- W (tungsten) [Im-3m], Sn randomly substituted for W, 3.0 per 100 lattice sites: DFT (PBEsol) shortest distance from Sn to the nearest Sn 2.87 Å, shortest distance from Sn to the nearest W 2.73 Å, shortest distance from W to the nearest W 2.61 Å